Calculated properties

According to AM05, CaPdGa2Si (Imm2) (remark: doubtful: it includes the strain energy of another functional's geometry) has a formation energy of -0.62 eV per atom.
According to LDA, Li2ThGeSe4 (P2/m) has a formation energy of -1.17 eV per atom.
According to HSE06, Cs2NaIrF6 (Fm-3m) has a formation energy of -2.45 eV per atom.
At the r2SCAN level, In3Ga2Al2Sb7 (I-4m2) shows a formation energy of -0.23 eV per atom.
According to PBEsol, ordered HgSe0.5Te0.5 (P3m1) has a formation energy of -0.16 eV per atom.
At the AM05 level, ordered Hf0.5ZrTi0.5N (Amm2) (remark: doubtful: it includes the strain energy of another functional's geometry) shows a formation energy of -1.32 eV per atom.
At the HSE06 level, Cs3NaMoWO8 (P3m1) shows a formation energy of -2.14 eV per atom.
According to WC, AgPdZn2 (P4/mmm) (remark: doubtful: it includes the strain energy of another functional's geometry) has a formation energy of -0.30 eV per atom.
According to r2SCAN, SrPdZn (P-6m2) has a formation energy of -0.57 eV per atom.
At the r2SCAN+SOC level, ordered Hf0.5Zr0.5TiSi (Cm) shows a formation energy of -0.73 eV per atom.
According to BEEF-vdW, TaReSi (P-62m) has a formation energy of -0.47 eV per atom.
At the r2SCAN+D3(BJ) level, ordered Cs0.5Rb1.5Te (P-4m2) (remark: doubtful: it includes the strain energy of another functional's geometry) shows a formation energy of -1.21 eV per atom.
At the TPSS level, VWPd2 (Cmmm) shows a formation energy of -0.04 eV per atom.
According to r2SCAN+rVV10, SnHgZn3S3Te2 (Cm) has a formation energy of -0.50 eV per atom.
At the r2SCAN+D3(BJ) level, ordered In0.2Al0.8N (I-4m2) shows a formation energy of -1.30 eV per atom.
According to r2SCAN+SOC, ordered Pd3In1.5Ga0.5Ti (Cmmm) has a formation energy of -0.61 eV per atom.